DFT results

According to DFT (PBEsol), a (112̄0) slab of ZnNi₂Co [R3̄m] (6.3 Å film) has a magnetic moment of 0.66 μB per atom.
At the EV93 level, the (010) surface of B4PAs2Sb [Cm] (3.4 Å film) shows an ionization potential (IP) of 4.97 eV.
According to DD-RSH-CAM, a neutral In vacancy (6-fold site) in CdZnIn4O8 [C2/m] (28-atom cell) (remark: doubtful) has a calculated largest E_g near the Fermi energy of 0.651 eV and a calculated highest occupied to lowest unoccupied eigenvalue gap of 0.000 eV.
At the DFT (PBEsol) level, Ru_Ag (site 1 of 2) in dhcp Ag (1 in 36) shows a lattice constant a of 2.867 Å, a unit cell dimension c of 9.321 Å, an avg. dopant–NN distance (12 neighbors) of 2.837 Å and a change in average atomic volume of -0.641 %.
According to DFT (PBEsol), a neutral C vacancy (site 1 of 2) in K2HN3C3O3 [Cmcm] (24-atom cell, from the pure elements) has a formation energy of 3.81 eV.
According to DFT (PBEsol), Zn₄RhIrSi₂ [P6̄m2] has a mean density of states in a window of roughly ±0.2 eV centred on E_F of 0.180 states/eV per atom, a Voigt–Reuss–Hill shear modulus of 68.27 GPa, an E_Hill of 179.4 GPa, an elastic stiffness constant C11 of 299.0 GPa, an elastic stiffness constant C12 of 178.4 GPa and an elastic stiffness constant C13 of 63.54 GPa.
At the r2SCAN meta-GGA level, BaSbAs [P3m1] shows a mean density of states in a window of roughly ±0.4 eV centred on E_F of 0.278 states/eV per atom.
According to HSE06 hybrid DFT, a (010) slab of ordered In₀.₅Al₀.₅S [Ima2] (18.0 Å film) has an average nearest-neighbor distance ⟨d_NN⟩ of 2.359 Å, a film thickness measured between the outermost atomic centers of 16.76 Å and a minimum nearest-neighbour distance of 2.148 Å.
At the DFT (PBEsol) level, B1 MgSe shows a strong-absorption edge at α = 10 × 10⁴ cm⁻¹ of 3.588 eV, a reflectivity at 589 nm of 24.03 %, a refractive index n (λ = 589 nm) of 2.923, a 589 nm extinction coefficient of 0.001, a refractive index n (λ = 193 nm) of 2.331 and a 193 nm extinction coefficient of 2.124. As measured, it has a refractive index of 2.44 (rock salt, at 589 nm).
At the DFT (PBEsol) level, Hfᵢ[0] in Pt₃Hf₅ [P6₃/mcm] (32-atom cell, Hf-rich) shows a formation energy of 2.84 eV.
According to DFT-LDA, Pb substituting for Ge (site 4 of 12) in Ge3Si [R3m] (1 in 36) (remark: doubtful: it includes the strain energy of another functional's geometry) has a ΔE_sub of 1.08 eV.
At the vdW-DF3-opt2 level, a neutral N interstitial in Sc6Ga2O [Fm-3m] (36-atom cell) shows a mean density of states in a window of roughly ±0.4 eV centred on E_F of 0.884 states/eV per atom.
According to DFT (PBEsol), ordered CaMg₁.₅Zn₀.₅ [P6₃/mmc] has a mean density of states in a window of roughly ±0.4 eV centred on E_F of 0.601 states/eV per atom, a Voigt–Reuss–Hill shear modulus of 22.47 GPa, an E_Hill of 55.39 GPa, an elastic stiffness constant C11 of 62.45 GPa, an elastic stiffness constant C12 of 18.57 GPa and an elastic stiffness constant C13 of 19.97 GPa.
At the PET-MAD-S 1.6 (machine-learned potential) level, ordered Hf₀.₅Ti₀.₅GeSe₄ [I4̄] shows a mean atomic volume of 22.2 Å³ per atom.
According to HSE06 hybrid DFT, Ga₂Au₂PdNiPt₂ [P4mm] has a mean atomic volume of 14.8 Å³ per atom.
According to DFT (PBEsol), MgTa2S4 [Pnnm] has a bulk modulus B_0 of 97 GPa.
At the optB88-vdW level, the (100) surface of BaAuIn2Ge [I4mm] (9.3 Å film) shows a mean density of states in a window of roughly ±0.2 eV centred on E_F of 0.665 states/eV per atom.
According to HSE06 hybrid DFT, a neutral Sr vacancy in SrPtAl2 [R-3m] (32-atom cell) has a mean density of states in a window of roughly ±0.4 eV centred on E_F of 0.376 states/eV per atom.
According to HSEsol, a nanosheet of ZnPbSeTe [P3m1] (1 layer) has a calculated E_g^dir of 1.894 eV.
According to SevenNet-l3i5 (machine-learned potential), Vac_Ta[0] (next to 4 Se and 2 Te) in ordered TaMoSe₃.₅Te₀.₅ [Pm] (24-atom cell, from the pure elements) (remark: doubtful: it includes the strain energy of another functional's geometry) has a formation energy of 3.01 eV.
According to r²SCAN+SOC, Cu₃SbS₄ [Pmn2₁] (remark: doubtful: the average over energy may be far from the value at the Fermi level itself, and can even change the other way) has a mean density of states in a window of roughly ±0.4 eV centred on E_F of 0.208 states/eV per atom.
According to DFT-LDA, Pd substituting for Pt in PtIn6 [P4/mmm] (1 in 4) has a mean density of states in a window of roughly ±0.4 eV centred on E_F of 0.458 states/eV per atom.
According to DFT (PBEsol), a (010) slab of ordered Cs₀.₄Li₀.₆I [C2/m] (7.0 Å film) has an ionization potential (IP) of 5.35 eV.
According to HSE06 hybrid DFT, a (001)-oriented film of ZnRhMg (about 14 Å thick (on the ordered crystal's own axes), with Cd for the outermost Mg) has a mean density of states in a window of roughly ±0.2 eV centred on E_F of 0.310 states/eV per atom.
According to WC, PdRb₂F₅ [P4/mmm] has a mean density of states in a window of roughly ±0.4 eV centred on E_F of 0.079 states/eV per atom.
According to LDA+SOC, Ru₃Cr [P6₃/mmc] has a calculated E_g of 0.00 eV.
At the r²SCAN+rVV10 level, a (101̄0) slab of GaNiPtSc [P6₃mc] (7.2 Å film) shows a calculated E_g of 0.00 eV.
According to rev-vdW-DF2, Vac_Al[0] in AlTi₃ [P6₃/mmc] (24-atom cell) has a calculated highest occupied to lowest unoccupied eigenvalue gap of 0.000 eV.
According to r2SCAN meta-GGA, β-quartz SiO₂ has a calculated E_g of 6.28 eV. Measurements on SiO2 (phase not stated) find a band gap of 8.95 eV.
According to DFT-LDA, Ba₆SbAsCl₂Br₄ [I4/mmm] has an average electron effective mass of 0.31 m₀.
According to DFT (PBEsol), a (110) slab of IrMnHf₂ [P4/mmm] (6.7 Å film) has a work function of 4.31 eV.
At the HSE06 hybrid DFT level, the (10-11) surface of Zr2N2Se [P63/mmc] (9.2 Å film) shows an electron affinity χ of 4.31 eV.